NdAsTe (#62), start: r²SCAN
functional: G0W0@r2SCAN
remark: 4f levels left out
lowest direct r2SCAN+G0W0 bandgap: 0.63 eV
difference between the direct and fundamental band gaps (G0W0 from r2SCAN): 0.03 eV

Ni5Zn (#65)
functional: DFT-r2SCAN
mass per unit volume: 9.16 g/cm^3
formation energy with respect to competing phases: 17 meV atom⁻¹
cohesive energy E_c: 4.19 eV per atom
N(E_F): 0.96 per eV per atom